| Formula | Case | Method | Remark | G(reactant complex) − G(separated reactants) at 25 °C [kJ/mol] | Gibbs free energy of the intermediate (adduct) relative to the separated reactants at 25 °C [kJ/mol] |
|---|---|---|---|---|---|
| Si–O bond cleavage by H2O in the titanium silicate cluster Si(OH)3-OTi(OH)3 in aqueous solution | model with 3 extra explicit waters, reacting associatively in pure water | PBE0-D3(BJ)/SMD//B3LYP-D4 | this method missed its lab check; includes the metal's uptake of water; the metal may hold too few waters; forms with a further bridge, which can be much lower, were left out | 0.1 | 53.4 |